Formula & Symmetry & Theory & Result & measured \\
\hline
trigonal NaCu₄S₄ & #164 & r²SCAN+rVV10 & crystal density 4.37 g/cm³; formation energy with respect to competing phases 71 meV atom⁻¹; cohesive energy of the solid 3.74 eV atom⁻¹; DOS at the Fermi level 0.96 per eV per atom & - \\
BaCu4As2 & R-3m & r²SCAN+rVV10 & crystal density 7.30 g/cm³; formation energy with respect to competing phases 47 meV atom⁻¹; cohesive energy of the solid 3.96 eV atom⁻¹; DOS at the Fermi level 0.24 per eV per atom & - \\
hexagonal Mg₃Pd & #194 & r²SCAN & crystal density 3.84 g/cm³; formation energy with respect to competing phases 26 meV atom⁻¹; cohesive energy of the solid 2.70 eV atom⁻¹; DOS at the Fermi level 0.46 per eV per atom & - \\
GaCr2AsO8 & Imm2 & r²SCAN & crystal density 5.51 g/cm³; formation energy with respect to competing phases 37 meV atom⁻¹; cohesive energy of the solid 4.83 eV atom⁻¹; DOS at the Fermi level 0.13 per eV per atom & - \\
orthorhombic CsCuO & #63 & r²SCAN+rVV10 & crystal density 4.67 g/cm³; formation energy with respect to competing phases -50 meV atom⁻¹; cohesive energy of the solid 3.68 eV atom⁻¹ & - \\
rhombohedral TlOBr & #166 & vdW-DF3-opt2 & crystal density 8.01 g/cm³; formation energy with respect to competing phases 22 meV atom⁻¹ & - \\
KNiO2 & Cmcm & r²SCAN+rVV10 & crystal density 3.23 g/cm³; cohesive energy of the solid 4.23 eV atom⁻¹ & - \\
LaMg3N3 & P63/mmc & r²SCAN & crystal density 4.21 g/cm³; cohesive energy of the solid 4.37 eV atom⁻¹ & - \\
orthorhombic Pt₅S₂Br₆ & #71 & r²SCAN+rVV10 & crystal density 8.19 g/cm³; formation energy with respect to competing phases 49 meV atom⁻¹; cohesive energy of the solid 3.84 eV atom⁻¹ & - \\
tetragonal GdMg₄Au₄ & #139 & r²SCAN & crystal density 10.02 g/cm³; cohesive energy of the solid 3.33 eV atom⁻¹; DOS at the Fermi level 0.37 per eV per atom & - \\
Pd3AuS4 & P42/m & r²SCAN & crystal density 7.42 g/cm³; formation energy with respect to competing phases 22 meV atom⁻¹; cohesive energy of the solid 3.80 eV atom⁻¹; DOS at the Fermi level 0.30 per eV per atom & - \\
cubic Fe₂CuSi & #216 & r²SCAN & crystal density 7.33 g/cm³; formation energy with respect to competing phases 100 meV atom⁻¹; cohesive energy of the solid 4.54 eV atom⁻¹; DOS at the Fermi level 0.42 per eV per atom & - \\
tetragonal LiZn₂AlS₄ & #121 & r²SCAN & crystal density 3.11 g/cm³; formation energy with respect to competing phases 6 meV atom⁻¹; cohesive energy of the solid 3.71 eV atom⁻¹ & - \\
monoclinic SrCa₃B₁₆O₂₈ & #6 & r²SCAN & crystal density 3.52 g/cm³; formation energy with respect to competing phases 6 meV atom⁻¹; cohesive energy of the solid 6.69 eV atom⁻¹ & - \\
monoclinic AuSnF₈ & #8 & r²SCAN & crystal density 4.29 g/cm³; formation energy with respect to competing phases 34 meV atom⁻¹; cohesive energy of the solid 3.16 eV atom⁻¹ & - \\
rhombohedral Bi₂FeAlO₆ & #146 & GGA-PBE & crystal density 8.07 g/cm³; formation energy with respect to competing phases 72 meV atom⁻¹; cohesive energy of the solid 4.81 eV atom⁻¹ & - \\
monoclinic SrO & #6 & r²SCAN & crystal density 4.43 g/cm³; formation energy with respect to competing phases 158 meV atom⁻¹; cohesive energy of the solid 5.14 eV atom⁻¹ & SrO (Fm-3m): cohesive energy 5.205 eV per atom; SrO (cubic, Fm-3m): density 5.1 g/cm³ (298 K) \\
Na2AgTaSe4 & P-42m & r²SCAN+rVV10 & crystal density 3.52 g/cm³; formation energy with respect to competing phases 73 meV atom⁻¹; cohesive energy of the solid 3.92 eV atom⁻¹ & - \\
orthorhombic GdZn₃ & #62 & GGA-PBE & crystal density 7.76 g/cm³; formation energy with respect to competing phases -4 meV atom⁻¹; cohesive energy of the solid 2.11 eV atom⁻¹; DOS at the Fermi level 0.57 per eV per atom & - \\
orthorhombic ZrTiN₂I₂ & #25 & r²SCAN+rVV10 & crystal density 5.17 g/cm³; cohesive energy of the solid 5.40 eV atom⁻¹ & - \\
tetragonal CsCoF₄ & #123 & r²SCAN+U & crystal density 4.49 g/cm³ & - \\
triclinic RbSbAsF₇ & #1 & r²SCAN+D3 & crystal density 3.89 g/cm³; formation energy with respect to competing phases 22 meV atom⁻¹ & - \\
Ni2Mn3Ti3O12 & R3 & r²SCAN+U & crystal density 4.97 g/cm³; formation energy with respect to competing phases 20 meV atom⁻¹ & - \\
cubic La₃Pd₃Bi₄ & #220 & r²SCAN & crystal density 9.78 g/cm³; formation energy with respect to competing phases 32 meV atom⁻¹; cohesive energy of the solid 4.28 eV atom⁻¹; DOS at the Fermi level 0.72 per eV per atom & - \\